[HSE06+SOC] Ag2In2GeSe6 in Cc, holes: S at carrier concentration 1e+18 cm⁻³ and T = 600 K = 667 μV K⁻¹, S at carrier concentration 1e+19 cm⁻³ and T = 600 K = 469 μV K⁻¹, S at carrier concentration 1e+20 cm⁻³ and T = 600 K = 280 μV K⁻¹, S at carrier concentration 1e+21 cm⁻³ and T = 600 K = 124 μV K⁻¹